Computed values

Formula  System  Functional  Remark  Eth (thermochemical, 0 K) [eV]
gas-phase dissociative ionization e⁻ + TMDSO → CH3SiH(O)CH3⁺ (rearranged) + SiHMe2 + 2 e⁻  parent molecule: 1,1,3,3-tetramethyldisiloxane  B2GP-PLYP-D3(BJ)//ωB97X-D3(BJ)  not checked against measurements  10.87
electron-attachment-induced fragmentation of vapor-phase SnH2(OH)2 into SnH(OH)2⁻ and neutral H  -  CCSD(T)//ωB97X-D3(BJ)  not checked against measurements  0.70
loss of Cl⁻ from TaF3Cl2 on gas-phase electron attachment to leave neutral TaF3Cl  -  PBE0-D3(BJ)//ωB97X-D3(BJ)  not checked against measurements  0.63
reaction NiCl(OH)(g) + e⁻ → Ni(OH)⁺(g) + Cl⁻(g) + e⁻  -  r2SCAN-D4//ωB97X-D3(BJ)  not checked against measurements  9.21
HfH2⁺ formation from gas-phase HfH2Cl (e⁻ + HfH2Cl → HfH2⁺ + Cl + 2e⁻)  -  PBE0-D3(BJ)//ωB97X-D3(BJ)  not checked against measurements  12.46
gas-phase dissociative electron attachment e⁻ + TiCpF3 → TiCpF2 + F⁻  -  r2SCAN-D4//ωB97X-D3(BJ)  not checked against measurements  2.33
gas-phase dissociative ionization e⁻ + SiH3(dmae) → SiH3⁺ + dmae + 2 e⁻  dmae: 2-dimethylaminoethoxo  r2SCAN-D4//ωB97X-D3(BJ)  not checked against measurements  12.52
gas-phase dissociative electron attachment e⁻ + MoCpH2 → MoH2⁻ + Cp  -  ωB97M-V//ωB97X-D3(BJ)  not checked against measurements  2.48
the gas-phase dissociative electron attachment e⁻ + PH2(OH) → PH(OH) + H⁻  -  B2GP-PLYP-D3(BJ)//ωB97X-D3(BJ)  not checked against measurements  2.64
the gas-phase dissociative electron attachment e⁻ + Si(OMe)2 → Si(OMe) + OCH3⁻  -  ωB97M-V//ωB97X-D3(BJ)  not checked against measurements  3.34
gas-phase dissociative ionization e⁻ + InHMeCl → InMeCl + H⁺ + 2 e⁻  -  PBE0-D3(BJ)//ωB97X-D3(BJ)  not checked against measurements  16.39
the gas-phase dissociative ionization e⁻ + MgCl(OMe) → Mg(OMe) + Cl⁺ + 2 e⁻  -  r2SCAN-D4//ωB97X-D3(BJ)  not checked against measurements  17.75
reaction SiH3(SH)(g) + e⁻ → SiH3⁺(g) + SH⁻(g) + e⁻  -  B2GP-PLYP-D3(BJ)//ωB97X-D3(BJ)  not checked against measurements  9.49
gas-phase dissociative ionization e⁻ + GaMe(OtBu) → GaMe + OtBu⁺ (rearranged) + 2 e⁻  -  PBE0-D3(BJ)//ωB97X-D3(BJ)  not checked against measurements  8.25
dipolar dissociation (DD) of an isolated Sn(SiH3)3 molecule by electron impact to give SiH3⁻ and isomerized Sn(SiH3)2⁺  -  CCSD(T)//ωB97X-D3(BJ)  not checked against measurements  8.02
gas-phase dissociative ionization e⁻ + Nb(vinyl)Cl4 → Nb(vinyl)Cl3 + Cl⁺ + 2 e⁻  -  B2GP-PLYP-D3(BJ)//ωB97X-D3(BJ)  not checked against measurements  16.11
gas-phase ion-pair formation e⁻ + AlH(iBu) → Al(iBu)⁺ + H⁻ + e⁻  -  B2GP-PLYP-D3(BJ)//ωB97X-D3(BJ)  not checked against measurements  8.62
electron-attachment-induced fragmentation of vapor-phase IrHF3 into IrHF2⁻ and neutral F  -  r2SCAN-D4//ωB97X-D3(BJ)  not checked against measurements  0.83
electron attachment to an isolated As(SiH3)3 molecule with dissociation into neutral As(SiH3)2 and the SiH3⁻ anion  -  PBE0-D3(BJ)//ωB97X-D3(BJ)  not checked against measurements  1.53
the gas-phase dissociative ionization e⁻ + ScOCl → ScO + Cl⁺ + 2 e⁻  -  r2SCAN-D4//ωB97X-D3(BJ)  not checked against measurements  17.87
gas-phase dissociative electron attachment e⁻ + LaCl2(NHMe) → LaCl2 + NHMe⁻  -  ωB97M-V//ωB97X-D3(BJ)  not checked against measurements  3.61
reaction YCl3(NH3)(g) + e⁻ → YCl2(NH3)⁺(g) + Cl⁻(g) + e⁻  -  CCSD(T)//ωB97X-D3(BJ)  not checked against measurements  7.79
WF2Cl2⁺ formation from gas-phase WF3Cl2 (e⁻ + WF3Cl2 → WF2Cl2⁺ + F + 2e⁻)  -  CCSD(T)//ωB97X-D3(BJ)  not checked against measurements  13.02
electron attachment to an isolated In(CF3)3 molecule with dissociation into neutral In(CF3)2 and the CF3⁻ anion  -  ωB97M-V//ωB97X-D3(BJ)  not checked against measurements  0.70